DFT results

compound  case  method  remark  initial-state O 1s core-level binding energy shift relative to the O average in the defect-free film [eV]  change in the atom's initial-state O 1s binding energy on introducing the defect [eV]
low-density a-InGaZnO4 model with ρ = 5.53 g·cm⁻³  O atom (bonded to 1 In and 2 Ga; 2.29 Å from the defect) at an O vacancy holding two H (charge +2; as one H on metal and a hydroxyl; the missing O was bonded to 1 In, 1 Ga and 1 Zn; nearest metals Zn at 1.9 Å, In at 2.1 Å, Ga at 2.7 Å, Zn at 3.4 Å and Zn at 3.4 Å)  r2SCAN meta-GGA  not checked against measurements; a learned potential made the glass; without the cell's charged background, about 0.2 eV higher per unit of positive charge; with the core hole its sign may differ  0.45  0.26